Computed values

Compound; System; Functional; Remark; Harm. freq. [cm⁻¹]; Harmonic freq. (deuterated, H → D) [cm⁻¹]
β-Si3N4(0001) surface terminated with 6.0 NH2 and 6.0 NH per nm²; "band of the N-H stretch of weakly hydrogen-bonded NH bonded to two Si (the lower in wavenumber of 2 such; one mode per cell) at the reacting site before the step N-HfCl3* + NH3 → N-HfCl2(NH2)* + HCl (earlier: HfCl4 binds at N-H and loses Cl as HCl), A_cell = 1.5 nm²"; r2SCAN+rVV10; such values missed their lab check in r2SCAN+rVV10; 3366; 2459